r²SCAN+SOC gives Ta5C2Ge2Sn (space group R3m) a formation energy of 0.2 eV per atom.